Ge3Si3N8 (space group P-6); GLLB-SC; electron effective mass: 0.36 electron masses
CaMn2SbBi (space group P3m1), uniaxially strained by -1.6% along [11-20]; PET-OMat-S (machine-learned potential); volume: 27.0 Å³ per atom
G-phase Ti6Co16Si7; DFT (PBE); volume: 11.8 Å³ per atom
BiI (space group Pm-3m); DFT (PBE) (remark: doubtful: it includes the strain energy of another functional's geometry); formation energy: 0.18 eV per atom; vs measured: BiI (C2/m): formation enthalpy = -13.33 kcal/mol (298 K)
ScInN2 (space group P3m1); DFT (PBE); electron effective mass: 0.20 electron masses
Ga4PSb3 (space group Pmm2); SCAN (remark: doubtful: it includes the strain energy of another functional's geometry); formation energy: -0.19 eV per atom
ScAlO3 (space group R-3c), pressurized to 2.5 GPa; DFT (PBEsol); lattice constant a: 5.103 Å; lattice constant c: 12.36 Å; density: 4.288 g/cm³; mean distance to the nearest neighbour: 1.903 Å; mean distance from the Sc site to its 3 nearest neighbours: 2.018 Å; vs measured: ScAlO3 (perovskite, Pnma) at ambient pressure: density = 4.28 g/cm³
NiAs-type TiTe (space group P63/mmc); DFT (PBE); formation energy: -0.62 eV per atom